DFT results

## Ga5P4As (Imm2, No. 44), (100) facet, 7.9 Å thin film
PW91 results
electron affinity: 4.1 eV

## L10 NiFe (P4/mmm, No. 123), (110) facet, 3.5 Å thin film
RPBE results
density of states within about 0.2 eV of the Fermi level: 0.954 states/eV per atom
spin polarisation near the Fermi level: -68.20 %
largest spin moment on one atom: 2.985 μB

## BaFI, ultrathin sheet
GGA-PBEsol results
mean in-plane Young's modulus of the sheet: 38.68 N/m

## SrGaAl (P-6m2, No. 187)
DFT-LDA results
remark: doubtful: it includes the strain energy of another functional's geometry
formation energy: -0.4 eV/atom